Calculated properties

Crystal; Symmetry; Case; Method; Remark; Surface energy per unit area [J m⁻²]
PbLaO (lead lanthanum oxide); P4/nmm, tetragonal; (101)-oriented surface; DFT (r2SCAN); -; 0.67
Ni₃PdSi₄ (nickel palladium silicide); P2₁/m, monoclinic; (016)-oriented surface, spin-paired calculation; DFT (r2SCAN); -; 1.66
intermetallic ZrOs₂; P6₃/mmc, hexagonal; (112̄0)-oriented surface; DFT (r2SCAN); -; 2.78
Li2MgIr; P-43m; (110) surface; DFT (r2SCAN); -; 1.10
Sr₃Zr₄Sn(AsO₄)₈; Cm, monoclinic; (201̄)-oriented surface; DFT (r2SCAN); -; 0.44
Li5Cu2Ni3O10; P-1; (100) surface; DFT (r2SCAN); -; 1.10
ScTi₂N₃ (scandium titanium nitride); Immm, orthorhombic; (103)-oriented surface; DFT (r2SCAN); -; 1.45
ReO3-type aluminium trifluoride; -; (100)-oriented surface; DFT (r2SCAN); may be polar; 2.87
Ge₂SeS; Pmc2₁, orthorhombic; (110)-oriented surface; r2SCAN+D4; -; 0.39
AgCu₂AsTe₄; I4̄2m, tetragonal; (110)-oriented surface; r2SCAN+rVV10; -; 0.41
intermetallic Hf₃NbMn₈; P3m1, trigonal; (112̄2)-oriented surface; DFT (r2SCAN); -; 2.17
Fe5SiB2; I4/mcm; (211) surface; DFT (r2SCAN); -; 2.46